Computed values

PBEsol ΔSCF on r2SCAN+rVV10 geometries gives a surface Ga atom (bonded to 4 O, and to N of the adsorbate; 1.9 Å below the adsorbate-free surface's top heavy atom) beside the adsorbed product of the step O-Sn(NMe2)3* + H2O → O-Sn(NMe2)2(OH)* + HNMe2 (earlier: Sn(NMe2)4 binds at O-H and loses NMe2 as HNMe2) on hydroxylated (010) face of beta-Ga2O3 bearing 5.8 terminal and 5.8 bridging OH groups per square nanometer (adsorbed at a surface density of 0.73 × 10¹⁴ per cm²) (remark: its lab check passed, but had no case like this; its calibration, in a metal, may not carry over; the product may have lower forms) a Ga 2p3/2 core-level binding energy (CLBE, from the surface's pre-adsorption vacuum level, aligned to one measured peak) of 1122.29 eV.
PBEsol ΔSCF on r2SCAN+rVV10 geometries gives a surface Ga atom (bonded to 4 N, and to Al of the adsorbate; 1.1 Å below the adsorbate-free surface's top heavy atom) beside reacted AlCl3 (split into AlCl2 (on Ga and N) and Cl (on Ga)) on bare GaN(10-10) (coverage 1.01 per nm²) (remark: its lab check passed, but had no case like this; its calibration, in a metal, may not carry over; other products may be lower) a Ga 2p3/2 core-level binding energy (CLBE, from the surface's pre-adsorption vacuum level, aligned to one measured peak) of 1121.69 eV.